DFT results

RPBE//r2SCAN+rVV10 predicts that the etch step (*N)2(*NH)SiCl + HF(g) → (*N)(*NH)SiClF + *NH (HF breaking the Si-N back bond (to *N)) on NH2/NH-terminated β-Si3N4(0001) (6.0 NH2/nm², 6.0 NH/nm²) (supercell cross-section 1.50 nm²) (remark: r2SCAN+rVV10 missed its lab check on barriers; a higher saddle may lie on the way; the saddle covers only a later part of the step) has an activation barrier (from the adsorbed state) of 1.83 eV and a transition-state energy (relative to the separated reactants) of 1.36 eV. rev-vdW-DF2//r2SCAN+rVV10 predicts that the etch step (*Ge)SiBr3 + HF(g) + H2O(g) → *GeH + H2O(g) + SiBr3F(g) (HF breaking the last Si-Ge back bond, with H2O as the proton's relay) on H-terminated Ge(111) (one H per surface Ge atom) (supercell cross-section 1.25 nm²) (remark: r2SCAN+rVV10 missed its lab check on barriers; a higher saddle may lie on the way; the saddle covers only a later part of the step) has an activation barrier (from the adsorbed state) of 1.58 eV and a transition-state energy (relative to the separated reactants) of 0.81 eV.